Simulation summary

| Crystal | Case | Method | Remark | Gallium-71 quadrupolar coupling C_Q [MHz] | Asymmetry parameter η of the electric field gradient tensor |
|---|---|---|---|---|---|
| amorphous InGaZnO4 | Ga atom (neighbours O at 1.87, 1.89, 2.05 and 2.12 Å; H at 1.56 Å; nearest metal Zn at 2.89 Å; 1.56 Å from the defect) at an O vacancy holding one H (charge -1; as H on metal; the missing O was bonded to 1 In and 3 Ga; nearest metals Ga at 2.0 Å, Ga at 2.2 Å, Ga at 2.5 Å, In at 2.5 Å and In at 2.9 Å) | DFT-r2SCAN | such values missed their lab check; a learned potential made the glass; metals trap two of the electrons, and in HSE06 such forms are almost never as stable as charge +1 | -27.6 | 0.60 |